Computed values

| Formula | Space group | Method | Result | lab value |
|---|---|---|---|---|
| YAl31C16Se8S8 | No. 1 | r²SCAN | density 3.24 g cm⁻³; E_compound − E_competing phases 55 meV atom⁻¹; cohesive energy of the solid 5.03 eV per atom | - |
| CaRh2O4 | No. 62 | r²SCAN | density 6.79 g cm⁻³; E_compound − E_competing phases -45 meV atom⁻¹; cohesive energy of the solid 5.14 eV per atom | - |
| LuPt2Cu3 | No. 191 | r2SCAN+rVV10 | density 13.58 g cm⁻³; E_compound − E_competing phases 63 meV atom⁻¹; cohesive energy of the solid 5.43 eV per atom; Fermi-level density of states 0.28 per eV per atom | - |
| YCu2P2 | No. 164 | r²SCAN | density 5.49 g cm⁻³; E_compound − E_competing phases -7 meV atom⁻¹; cohesive energy of the solid 4.57 eV per atom; Fermi-level density of states 0.46 per eV per atom | - |
| Ni3Zn | P63/mmc | r²SCAN | density 9.08 g cm⁻³; E_compound − E_competing phases 29 meV atom⁻¹; cohesive energy of the solid 3.96 eV per atom; Fermi-level density of states 0.79 per eV per atom | - |
| Gd3GaO6 | No. 36 | r²SCAN | density 7.64 g cm⁻³; E_compound − E_competing phases -9 meV atom⁻¹; cohesive energy of the solid 6.54 eV per atom | - |
| Tb2SnTe | No. 141 | HSE06 | density 7.83 g cm⁻³; E_compound − E_competing phases -2 meV atom⁻¹ | - |
| CrSiSe3 | No. 148 | r2SCAN+rVV10 | density 4.78 g cm⁻³; E_compound − E_competing phases -26 meV atom⁻¹; cohesive energy of the solid 4.00 eV per atom | - |
| cubic spinel CoFe2O4 | - | r2SCAN+U | density 5.16 g cm⁻³; E_compound − E_competing phases 11 meV atom⁻¹ | density 5.29 g/cm³ (spinel, X-ray density) |
| Ruddlesden-Popper Sr2TiO4 | - | r²SCAN | density 5.01 g cm⁻³; E_compound − E_competing phases -11 meV atom⁻¹; cohesive energy of the solid 6.15 eV per atom | density 4.7 g/cm³ |
| Ba2CdP2 | No. 36 | r²SCAN | density 4.84 g cm⁻³; E_compound − E_competing phases -54 meV atom⁻¹; cohesive energy of the solid 3.47 eV per atom | - |
| Ca2SeS | I-42d | r2SCAN+rVV10 | density 2.43 g cm⁻³; E_compound − E_competing phases 354 meV atom⁻¹; cohesive energy of the solid 4.61 eV per atom | - |
| LiSrP | No. 194 | r²SCAN | density 3.13 g cm⁻³; E_compound − E_competing phases -69 meV atom⁻¹; cohesive energy of the solid 3.41 eV per atom | - |
| Mg2Pt | No. 140 | r²SCAN | density 7.20 g cm⁻³; E_compound − E_competing phases -8 meV atom⁻¹; cohesive energy of the solid 3.77 eV per atom; Fermi-level density of states 0.23 per eV per atom | - |
| Ga3Te2S2 | No. 12 | r2SCAN+rVV10 | density 5.64 g cm⁻³; E_compound − E_competing phases 239 meV atom⁻¹; cohesive energy of the solid 3.25 eV per atom; Fermi-level density of states 0.26 per eV per atom | - |
| BiSb3F20 | No. 5 | r2SCAN+rVV10 | density 4.97 g cm⁻³; E_compound − E_competing phases -3 meV atom⁻¹; cohesive energy of the solid 3.52 eV per atom | - |